We ran scalar-relativistic CCSD(T) on a single gas-phase pair of neutral Si and Ta atoms (head-on impact, CM-frame energies, lowest electronic state obtained) (remark: not checked against measurements; lacks spin-orbit coupling, which matters here; less sure, as one determinant describes the pair poorly) and found that its distance of closest approach (at 1 eV) is 1.777 Å, its distance of closest approach (at 3 eV) is 1.699 Å and its distance of closest approach (at 30 eV) is 1.306 Å.